DFT results

| Formula | System | Method | Remark | Decadic logarithm of the reactive sticking coefficient at 300 °C in the absence of blocking by the layer |
|---|---|---|---|---|
| the reaction Si2H6* → 2 SiH3* on Si-terminated NiSi2(111) precovered with 5.2 CH2CHCH2 per nm² | 1.15 nm² cell | harmonic transition-state theory on RPBE//rev-vdW-DF2 | the layer has a lower arrangement that the search missed; the surface itself rearranges; counts from the reactant's rearranged layer; the search may have missed a lower arrangement of the layer; no saddle, and the path may rise further | -28.6 |
| the reaction SiH3N(CH3)2* → N(CH3)2* + SiH3* on Si-terminated IrSi(011) (axes b < a < c) precovered with 7.6 Cl per nm² | 1.57 nm² cell | harmonic transition-state theory on RPBE//rev-vdW-DF2 | the layer rearranges into a higher form than its reference, and a lower one may exist; may be too fast, as any rise to the separated fragments isn't counted | -39.4 |
| reaction SiH3N(CH3)2* → SiH2N(CH3)2* + H* on Si-terminated tetragonal MoSi2(112) precovered with 3.6 (Cp) per nm² | 1.65 nm² of surface per periodic cell | harmonic transition-state theory on RPBE//rev-vdW-DF2 | the layer rearranges into a higher form than its reference, and a lower one may exist; the search may have missed a lower arrangement of the layer; may be too fast, as any rise to the separated fragments isn't counted | -27.2 |
| surface reaction Al(CH<sub>3</sub>)<sub>3</sub>(ads) → Al(CH<sub>3</sub>)<sub>2</sub>(ads) + CH<sub>3</sub>(ads) on Rh(211) at an initial CH<sub>3</sub> coverage of 7.5 nm⁻² | 1.07 nm² of surface per periodic cell | harmonic transition-state theory on optB88-vdW//rev-vdW-DF2 | the same calculation in rev-vdW-DF2 missed its lab check on clean surfaces' barriers; the layer rearranges into a higher form than its reference, and a lower one may exist; may be too fast, as any rise to the separated fragments isn't counted | -13.5 |